Calculated properties

Q: What does r2SCAN+rVV10 give for monoclinic Br6K2Ta (P21/c)?
A: The formation energy from the elements is -1.47 eV atom⁻¹.

Task: estimate the DFT-r2SCAN result for LiIrGa2 (Fm-3m).
Answer: formation energy from the elements -0.53 eV atom⁻¹